HISS predicts that a Ga vacancy near the interface of Al2O3 on GaN(0001) (4.2 Å into the GaN from interface 2, the N face, (000-1), of GaN against Al2O3, at a site bonded to 4 N) (remark: one site in one model; a metastable level in HSE06; a broken-symmetry spin state; the same calculation in HSE06 missed its lab check) has a thermodynamic charge transition level ε(+1/0) referenced to the GaN valence band maximum of 1.28 eV.
binary-encounter-Bethe (BEB) theory on Hartree-Fock orbitals with an ωB97M-V threshold predicts that gaseous VO2Br (name: bromodioxovanadium) (remark: not checked against measurements; Hartree-Fock's electronic state may differ from DFT's) has a total cross section for ionization by electron impact at 12 eV of 0.106 Å², a total cross section for ionization by electron impact at 15 eV of 0.938 Å², a total cross section for ionization by electron impact at 20 eV of 2.99 Å², a total cross section for ionization by electron impact at 30 eV of 5.84 Å², a total cross section for ionization by electron impact at 50 eV of 8.27 Å² and a total cross section for ionization by electron impact at 70 eV of 8.93 Å².
LAK on r2SCAN geometries predicts that a Zn atom (bonded to 3 O; to 4 O without the defect; 3.17 Å from the defect) at an O vacancy holding two H (charge +2; as one H on metal and a hydroxyl; the missing O was bonded to 1 In and 3 Zn; nearest metals Zn at 1.9 Å, In at 1.9 Å, Zn at 2.0 Å, Zn at 3.1 Å and Zn at 3.2 Å) in low-density a-InGaZnO4 (ρ = 4.75 g/cm³) (remark: such values missed their lab check; a learned potential made the glass) has a ⁶⁷Zn C_Q of 47.2 MHz.
PBE0-D3(BJ)//ωB97X-D3(BJ) gives the gas-phase dissociative ionization e⁻ + Mo(EtCp)(CO)(NO) → Mo(CO)(NO) + EtCp⁺ + 2 e⁻ (remark: not checked against measurements; the double hybrid and the other functionals disagree; a ground state's spin is unsure) a thermodynamic threshold (T = 0 K) of 12.24 eV.
PBEsol in Quantum ESPRESSO on r2SCAN+rVV10 geometries gives an unsupported 10-cation-layer slab model of the rutile (P42/mnm) TiO2 (001) surface (clean surface) (remark: not checked against measurements) a γ_surf (mean of both faces) of 1.34 J m-2.
r2SCAN+rVV10 predicts that pseudomorphic Nb/ZrN(100) with a clean substrate surface (2 atomic layers) has a Φ of 3.64 eV, a nearest-neighbour distance between first-layer atoms and substrate N atoms of 2.20 Å, a Bader charge q per atom, first atomic layer of 0.13 e, an absolute Hirshfeld spin moment per atom of the top layer of 0.00 μ_B and an εd − EF (top layer) of 0.83 eV.
DFT-r2SCAN gives a C_O center in low quartz (SiO2) (charge +2, C1 symmetry, local vibrational mode: the only one found about its light atoms, mainly a stretch of O-C) (remark: its lab check passed, but had no case like this; further local modes may be missing) a harm. freq. of 1480 cm^-1, a vibrational frequency in the harmonic approximation with the defect's C labelled as ¹³C rather than ¹²C of 1447 cm^-1 and a harmonic frequency ω with an O atom 1.27 Å away from the defect's C labeled as ¹⁸O instead of ¹⁶O of 1448 cm^-1.
PBEsol with a finer k-mesh on r2SCAN+rVV10 geometries gives a short-circuited Rh(111)/Hf0.5Zr0.5O2(001)/Rh(111) capacitor with a polar Pca2_1 film (ferroelectric: ordered alloy, 8 cation layers, single domain, electrodes: FCC Rh strained to the ferroelectric, interfaces: abrupt, polarization reference: cubic fluorite) (remark: the same calculation in r2SCAN+rVV10 missed its lab check; the electrode is strained by up to 5.4%; includes any change in the interface's bonding) an n-type Schottky barrier for P away from the electrode relative to P toward it of -0.23 eV.
ωB97X-D3(BJ) gives gaseous ZrCp(OH)⁺ (doublet, cation of: (cyclopentadienyl)(hydroxo)zirconium) a zero-point vibrational energy of 2.638 eV.
r2SCAN+rVV10 + harmonic transition-state theory on rescaled rev-vdW-DF2 geometries and vibrations gives outward migration of atomic hydrogen at the silicon-terminated (111) surface of NiSi2 (the most weakly bound atom of an adsorbed layer of 9.8 H atoms/nm² (5 per cell), with the others left on the surface, from its most stable site up to 2.58 Å deep to that on the surface, no tunneling) (remark: not checked against measurements) a log₁₀[k(200 °C)/s⁻¹] of 9.8, a log₁₀[k(300 °C)/s⁻¹] of 10.4 and a log₁₀[k(400 °C)/s⁻¹] of 10.8.
ωB97X-D3(BJ) predicts that the conversion of Ir(acac)(CO)2 to IrH(acac)(CH3)(CO)2 by vapor-phase oxidative addition of CH4 (acac: acetylacetonate) (remark: a species has a lower, rearranged form) has a d(C–H) of the broken bond in the product of 2.55 Å, a Mayer's bond order for the ruptured carbon-hydrogen bond in the reaction product of 0.04, an Ir-C distance in the product (new bond) of 2.10 Å, a Mayer bond order of the product's new iridium–carbon bond of 0.89, an Ir-H distance in the product (new bond) of 1.57 Å and a Mayer bond order of the product's new iridium–hydrogen bond of 0.88.
harmonic transition-state theory on r2SCAN+rVV10//rev-vdW-DF2 gives the decomposition of surface-bound CH2NH to surface-bound CHNH and hydrogen adatom on Cu(111) (remark: the same calculation in rev-vdW-DF2 missed its lab check on barriers) a log10 of the forward rate coefficient in s⁻¹ at 200 °C of 3.0, a log10 of the forward rate coefficient in s⁻¹ at 300 °C of 4.6, a log10 of the forward rate coefficient in s⁻¹ at 400 °C of 5.7, a log10 kb (s⁻¹ per site, unit coverages) at 300 °C of 6.2 and a log10 γ at 300 °C, γ = reaction probability per gas-surface collision of -3.9.